Calculated properties

Within DFT (PBEsol), the neutral Ta vacancy in RuTa₃ (Pm3̄n, no. 223) (32-atom host supercell) is found to have a density of states within about 0.4 eV of the Fermi energy of 0.722 states/eV per atom.
Within GW (G0W0 from r2SCAN), Si3GeS4 (C2) is found to have a computed energy band gap of 1.31 eV.
A substitutional Cr impurity at the Ga site in zinc blende GaN (6.25% Cr-doped) was studied in PBEsol+DMFT, where its max. long-lived d moment (PM state) equals 2.834 μB and its largest instantaneous d-shell magnetic moment equals 3.019 μB.
Within vdW-DF3-opt1, an Al₂Ca₃O₆(101) slab (I4/mmm, no. 139) (d_slab = 10.8 Å) is found to have a computed energy band gap of 2.64 eV.
Within HSE06 hybrid DFT, a neutral P antisite on the N site (site 2 of 2) in Al₆N₂P₃As (Cm, no. 8) (36-atom supercell, referenced to the pure elements) (remark: doubtful: it includes the strain energy of another functional's geometry) is found to have a defect formation enthalpy ΔH_f of 1.01 eV.
Within HSE06 hybrid DFT, a substitutional B impurity at the C site (site 4 of 6) in ordered Sn₁.₅Si₂.₅GeC₃ (P1, no. 1) (1 out of 12) is found to have a density of states within about 0.4 eV of the Fermi energy of 0.024 states/eV per atom.
Within BEEF-vdW, the neutral Ga vacancy (next to 5 Ga) in Ga₆IrBa (P4/mmm, no. 123) (32-atom supercell, referenced to the pure elements) (remark: doubtful: it includes the strain energy of another functional's geometry) is found to have a defect formation enthalpy ΔH_f of 0.99 eV.
The (11-20) surface of PbSn2Se2Te (P3m1) (4.3 Å film) was studied in HSE06 hybrid DFT, where its computed smallest direct gap equals 1.886 eV.
RuCs₂Cl₆ (Fm3̄m, no. 225) was studied in DFT (PBEsol), where its atomic volume equals 28.8 A^3/atom.
an Y₂C electride(112̄0) slab (d_slab = 5.3 Å) was studied in DFT (PBEsol), where its specific surface energy equals 1.51 J/m^2.
Within HSE06 hybrid DFT, a substitutional Hf impurity at the Ru site in B2 RuTi (Pm3̄m, no. 221) (1 out of 16) is found to have a density of states within about 0.4 eV of the Fermi energy of 0.359 states/eV per atom.
Within DFT (PBEsol), Rb2OsO4 (I-42m) is found to have a C44 of 2.17 GPa, a polycrystalline Poisson's ratio ν (Hill average) of 0.399, a polycrystalline P-wave velocity of 2.233 km/s, a transverse elastic wave velocity in the polycrystal of 0.916 km/s and a Debye temperature (elastic) of 106.2 K.
Within r2SCAN+rVV10, the (10-10) surface of Zr3O (R-3c) (6.5 Å film) (remark: doubtful: it includes the strain energy of another functional's geometry) is found to have a specific surface energy of 2.12 J/m^2.
Within r2SCAN+D3(BJ), a sheet of W2S3Se (Pc) (1 layer) is found to have a cleaving energy of 0.46 J/m^2.
Within r2SCAN meta-GGA, a neutral Zr antisite on the In site (next to 6 In, 4 Ti and 2 Zr) in In₅Ti₂Zr (I4/mmm, no. 139) (32-atom host supercell) is found to have a density of states within about 0.4 eV of the Fermi energy of 0.603 states/eV per atom.
A substitutional Ga impurity at the In site (site 2 of 2) in In₄Ag₁₅Au (P4/mmm, no. 123) (1 out of 8) was studied in PET-MAD-S 1.6 (machine-learned potential), where its substitution energy equals 0.28 eV.
GaMg₂ (R32, no. 155) was studied in HSE12, where its computed energy band gap equals 0.00 eV.
Within r2SCAN meta-GGA, Ga₅InPAs₅ (Cm, no. 8) is found to have an atomic volume of 23.2 A^3/atom.
Within DFT (PBEsol), a substitutional Pb impurity at the Ag site (site 1 of 2) in Ag₃PSe₄ (I4̄2m, no. 121) (1 out of 12) is found to have a substitution energy of 0.20 eV.
Within DFT (PBEsol), GaAlIn₄Zr₆ (I4/mmm, no. 139) is found to have a density of states within about 0.4 eV of the Fermi energy of 0.685 states/eV per atom, a G_Hill of 50.39 GPa, a Young's modulus E in the Hill approximation of 130.5 GPa, a highest Γ-point phonon frequency of the simulation cell of 313.6 cm⁻¹, a Zr₃In₂Al–Zr₃In₂Ga mixing energy (P4/mmm endmembers as reference) of 2.739 meV atom⁻¹ and a polycrystalline Poisson's ratio ν (Hill average) of 0.295.
Within HISS, the (11-20) surface of KLiRhF6 (P312) (7.8 Å film) is found to have a magnetic moment of 0.11 μB/atom.
Within DFT (PBEsol), a neutral Mg antisite on the Y site (site 1 of 2) in Y₈MgS₄ (C2/m, no. 12) (26-atom host supercell) (remark: doubtful: it relaxed to a cell whose proportions differ from the given one's by over 8%) is found to have a density of states within about 0.4 eV of the Fermi energy of 0.747 states/eV per atom.
Al₄CoRh₅ (P4/mmm, no. 123) was studied in HSE06 hybrid DFT, where its computed energy band gap equals 0.00 eV.
Within DFT (PBEsol), AuMg₂Ba (Cmcm, no. 63) is found to have an atomic volume of 27.1 A^3/atom.
Hg substituting for Al in PdAl2 (Fm-3m) (1 in 32) was studied in r2SCAN meta-GGA, where its lattice parameter a equals 5.918 angstrom, its average of the 4 shortest interatomic distances from the doping site equals 2.706 angstrom and its relative variation of the volume per atom equals 0.820 %.
Within r2SCAN meta-GGA, BiIn₄AgNi₆ (Imm2, no. 44) is found to have a lattice parameter a of 5.223 angstrom, a b-axis length of 8.771 angstrom and a lattice parameter c of 8.972 angstrom.
Within DFT (PBEsol), Pd₂Co (C2/m, no. 12) is found to have an atomic volume of 13.4 A^3/atom.
Within DFT (PBEsol), Pt₈Zr (I4/mmm, no. 139) is found to have a formation energy of -0.51 eV atom⁻¹.
Mn₂NbZr (Fm3̄m, no. 225) was studied in DFT (PBEsol), where its density of states within about 0.2 eV of the Fermi energy equals 0.812 states/eV per atom, its mean magnitude of the group velocity on the Fermi surface equals 3.905 10⁵ m/s, its spin polarization near the Fermi level equals -19.81 %, its G_Hill equals 69.59 GPa, its Young's modulus E in the Hill approximation equals 186.8 GPa and its C11 equals 369.8 GPa.
Within HISS+SOC, ZnRh₂Ba (R3m, no. 160) is found to have a computed energy band gap of 0.00 eV.
a Co₂Rh₇(0001) slab (P3̄1m, no. 162) (d_slab = 12.8 Å) was studied in DFT (PBEsol) (remark: not the ground state), where its work function Φ equals 5.21 eV.
Within r2SCAN+D3(BJ), a Ga₂PtY₂(010) slab (C2/m, no. 12) (d_slab = 4.3 Å) is found to have a specific surface energy of 1.69 J/m^2.